Simulation summary

| Crystal | Space group | Method | Remark | Difference in energy of adsorption (H minus S) at the GGA-RPBE level [eV] |
|---|---|---|---|---|
| hexagonal Zr<sub>3</sub>Cu<sub>4</sub>Ge<sub>2</sub> | P-62m, No. 189 | RPBE | +1.84 eV on another face | 2.37 |
| hexagonal Lu<sub>3</sub>Ni<sub>2</sub>Ga<sub>4</sub> | P-6, No. 174 | RPBE | +2.06 eV on another face | 1.54 |
| tetragonal CaPd<sub>2</sub>Si<sub>2</sub> | I4/mmm, No. 139 | RPBE | +0.82 eV on another face | 1.64 |
| monoclinic Ca<sub>2</sub>MgCu<sub>2</sub> | C2/c, No. 15 | RPBE | +2.23 eV on another face | 1.88 |